Calculated properties

F_i in the Ru(0001)/a-SiO2/Ru(0001) stack with 1.1 excess O per nm², at a depth of 3.5 Å into the electrode from interface 2, 10.5×10¹³ cm⁻²; DFT (r2SCAN) (remark: one site in one model; not checked against measurements); defect formation energy at the electrode Fermi level, referenced to F2 molecules 2.49 eV
Al_Hf in the TiN(001)/m-HfO2(010)/TiN(001) stack, in the m-HfO2 dielectric, 5.7 Å from the terminating plane of the electrode at interface 1, first shell of 6 O, density per area 9.4×10¹³ cm⁻²; DFT (r2SCAN) (remark: one site in one model; includes another atom's leaving its site; includes a wider rearrangement of the stack; not checked against measurements); ΔE_f at the electrode E_F, fcc Al and hcp Hf as chemical-potential references 0.21 eV
interstitial F in a stack of orthorhombic Hf0.5Zr0.5O2 between TiN(111) electrodes with 5.6 more O per nm², 2.1 Å from the outermost atomic plane of the electrode at interface 2, 6.3×10¹³ cm⁻²; DFT (r2SCAN) (remark: one site in one model; not checked against measurements); defect formation energy at the electrode Fermi level, referenced to F2 molecules -4.04 eV
Si-for-Al substitution in the amorphous Al2O3 layer of an Mo(110)-electrode stack, distance to the outermost electrode plane 3.1 Å, interface 1, in am-Al2O3, coordination 4 O, sheet density 8.9×10¹³ cm⁻²; DFT (r2SCAN) (remark: one site in one model; not checked against measurements); formation energy at the electrode's Fermi level (against Si and fcc Al) 1.54 eV
V_O in the a-SiO2/Mo(110) stack (two Mo(110) electrodes, O excess of 1.8 nm⁻²), distance to the outermost electrode plane 5.6 Å, interface 1, in am-SiO2, coordination 2 Si, sheet density 8.9×10¹³ cm⁻²; hybrid DFT (HSE06) (remark: one site in one model; includes a wider rearrangement of the stack; not checked against measurements); defect formation energy at the electrode Fermi level, referenced to O2 molecules 5.53 eV; oxygen scavenging energy of this site, with the O ending as an interstitial in the electrode interior (negative = favorable) 4.92 eV; energy to move O from this site to the nearer interface (negative if favorable) 1.57 eV
N vacancy in a stack of amorphous HfO2 and amorphous SiO2 between TiN(001) electrodes with 1.7 more O per nm², in the electrode's outer plane at interface 1 (with the amorphous HfO2), at a site bonded to 5 Ti, 8.6×10¹³ per cm²; hybrid DFT (HSE06) (remark: one site in one model; not checked against measurements); defect formation energy at the electrode Fermi level, referenced to N2 molecules 2.57 eV
O substituting for N in a stack of amorphous Ta2O5 sandwiched between TiN(001) electrodes, 4.2 Å into the electrode, measured from interface 1, bonded to 6×Ti, 8.6×10¹³/cm²; hybrid DFT (HSE06) (remark: one site in one model; not checked against measurements); defect formation energy, E_F set by the metal electrode, μ from the total energies of the O2 and N2 molecules -1.60 eV
an O vacancy in a stack of monoclinic HfO2(001) between TaN(001) electrodes, 7.6 Å from the electrode's outer plane at interface 1, in the monoclinic HfO2, at a site bonded to 3 Hf, 7.5×10¹³ per cm²; hybrid DFT (HSE06) (remark: one site in one model; not checked against measurements); defect formation energy at the electrode Fermi level, referenced to O2 molecules 6.51 eV; oxygen scavenging energy of this site, with the O ending as an interstitial in the electrode interior (negative = favorable) 4.45 eV; scavenging energy for moving this site's O into an existing N vacancy in the electrode (negative = favourable) 4.04 eV; energy to move O from this site to the nearer interface (negative if favorable) 0.39 eV